Simulation summary

AlAs2B(11-20) in R3m, no. 160, 7.3 Å thick film by r2SCAN+D3(BJ) → specific surface energy 0.82 J/m^2
MoTa4V(101) in P4/mmm, no. 123, 12.1 Å thick film by mBEEF (remark: doubtful: it includes the strain energy of another functional's geometry) → specific surface energy 2.85 J/m^2
Ge2Hf2NbTa(100) in Immm, no. 71, 3.8 Å thick film by HSE03 (remark: doubtful: it includes the strain energy of another functional's geometry) → specific surface energy 2.43 J/m^2
CaO3Zr(11-20) in R3c, no. 161, 8.4 Å thick film by rigid-ion Morse (force field) → specific surface energy 1.92 J/m^2
CaIn2Ni2(010) in C2/m, no. 12, 8.0 Å thick film by rev-vdW-DF2 (remark: doubtful: it includes the strain energy of another functional's geometry) → specific surface energy 1.11 J/m^2
TiGeO4 in I-4m2, (100) surface, 5.6 Å film by DFT-LDA (remark: doubtful: it includes the strain energy of another functional's geometry) → specific surface energy 0.95 J/m^2
ZrMoSi in Pnma, (010) surface, 7.0 Å film by hybrid DFT (HSE06) (remark: doubtful: it includes the strain energy of another functional's geometry) → specific surface energy 2.70 J/m^2
HfN2Sc(110) in P4/mmm, no. 123, 6.7 Å thick film by PET-OMat-S (machine-learned potential) → specific surface energy 1.25 J/m^2
Ti2Nb2CN3 in P4mm, (110) surface, 10.8 Å film by r2SCAN+rVV10 → specific surface energy 1.65 J/m^2
Hf3Si in Pm-3m, (111) surface, 7.3 Å film by DFT (PBEsol) → specific surface energy 1.81 J/m^2
ordered In0.6Al0.4P(010) in Cm, no. 8, 4.0 Å thick film by DFT (PBEsol) → specific surface energy 0.66 J/m^2
CN3Nb2V2(11-20) in P3m1, no. 156, 7.2 Å thick film by DFT (PBEsol) → specific surface energy 3.00 J/m^2
scheelite-type LuO4P(001), 5.5 Å thick film by DFT (PBEsol) → specific surface energy 0.79 J/m^2
Ru2PtCuAl2 in Cmmm, (010) surface, 12.6 Å film by mBEEF (remark: doubtful: it includes the strain energy of another functional's geometry) → specific surface energy 2.61 J/m^2
Bi2Mg6Rh(10-10) in P-62m, no. 189, 14.0 Å thick film by DFT (PBEsol) → specific surface energy 0.50 J/m^2
Al3Ru(100) in P42/mnm, no. 136, 9.7 Å thick film by DFT-LDA (remark: doubtful: it includes the strain energy of another functional's geometry) → specific surface energy 2.39 J/m^2